Calculated properties

InGaZnO4 (space group P2/m, no. 10), point defect O_i, Ga and Zn ordered in rows, charge 0, on the O site with 1 Ga at 1.94 Å and 3 In at 2.21 to 2.23 Å, atom: O with 1 O at 1.45 Å, 1 Ga at 1.90 Å and 1 In at 2.17 Å, part of the defect by PBEsol ΔSCF on r2SCAN geometries (remark: such values missed their lab check) → O 1s core-level binding energy shift relative to the average over O sites in the perfect crystal 1.65 eV
nitrided Si(110)/SiO2 stack, O atom (bonded to 2 Si at 1.61 to 1.68 Å with an angle of 148°; 3.4 Å from the defect's centre; 0.5 Å into the amorphous SiO2 from the interface) at a Si dangling bond (backed by three Si, a centre of the Pb family) (charge -1; 0.6 Å into the Si from the interface) in a stack by PBEsol ΔSCF on HSE06 geometries (remark: atoms' shifts narrowly missed their lab check; one small model of the interface) → O 1s BE shift vs. the same atom without the defect -0.48 eV, initial-state O 1s binding energy shift relative to the same atom in the defect-free structure -0.48 eV, O 1s ΔBE, final-state part (with defect minus without, same atom) 0.00 eV
adsorbate-free Ru (0001) facet, O atom (bonded to C, and to 2 Ru of the surface) of intact adsorbed butanal, areal coverage of 0.99 per square nanometer by PBEsol ΔSCF on r2SCAN+rVV10 geometries (remark: not checked against measurements) → core-level O 1s binding-energy shift (relative to O bonded to C in gaseous butanal, after adding the adsorbate-free surface's work function) -2.02 eV
amorphous ternary oxide containing gallium and zinc in a mole ratio of 1 to 5, O atom (of those within 4 Å) whose 1s level changes most at an O vacancy holding one H (charge +1) by LAK ΔSCF on r2SCAN geometries (remark: not checked against measurements; a learned potential made the glass; without the cell's charged background, about 0.2 eV higher per unit of positive charge; some sites include a lasting rearrangement of the glass) → average O 1s chemical shift from the mean oxygen binding energy in the defect-free film (6 sites) 0.19 eV, O 1s core-level binding energy shift relative to the O average in the defect-free film (minimum over 6 sites) -0.51 eV, shift in O 1s core-electron binding energy (ΔCEBE) from the O average of the film without defects, maximum of 6 sites 0.83 eV
amorphous Al2O3 on amorphous InGa3Zn2O8, O atom (bonded to 1 W at 1.88 Å, 1 Ga at 1.94 Å and 1 Zn at 1.96 Å; bonded to the added W; 1.8 Å into the amorphous InGa3Zn2O8 from the interface) at W on Ga's site with added H (charge +4; 2.8 Å into the amorphous InGa3Zn2O8 from the interface) in a stack by HSE06 ΔSCF (remark: atoms' shifts narrowly missed their lab check; one small model of the interface; includes a wider rearrangement of the stack; a lower structure may be missing) → O 1s BE shift vs. the same atom without the defect 1.61 eV
HfO2/SiO2/(001) Si heterostructure, O atom (bonded to 2 Si at 1.65 to 1.66 Å with an angle of 138°; 2.3 Å from the defect's centre; 0.1 Å into the Si from the Si/SiO2 interface at the channel's upper face) at a Si dangling bond (backed by two Si and one O) with added Cl (charge 0; 0.2 Å into the Si from the Si/SiO2 interface at the channel's upper face) in a stack by PBEsol ΔSCF on HSE06 geometries (remark: atoms' shifts narrowly missed their lab check; one small model of the interface) → O 1s BE shift vs. the same atom without the defect 0.15 eV, initial-state O 1s binding energy shift relative to the same atom in the defect-free structure 0.20 eV, O 1s ΔBE, final-state part (with defect minus without, same atom) -0.05 eV
nitrided SiO2/4H-SiC(11-20), O atom (bonded to 2 Si at 1.62 to 1.63 Å with an angle of 125°; 6.1 Å into the amorphous SiO2 from the interface) in a stack by r2SCAN ΔSCF on HSE06 geometries (remark: atoms' shifts narrowly missed their lab check; one small model of the interface) → O 1s BE shift (reference: mean peak position inside the amorphous SiO2 film) -0.13 eV
bare monoclinic HfO2(-111), O atom (bonded to C; 2.9 Å above the adsorbate-free surface's top heavy atom; one of 2 alike) of intact adsorbed Mo(CO)6, coverage 0.76 per nm² by PBEsol ΔSCF on r2SCAN+rVV10 geometries (remark: not checked against measurements) → core-level O 1s binding-energy shift (relative to O bonded to C in gaseous hexacarbonylmolybdenum) -1.59 eV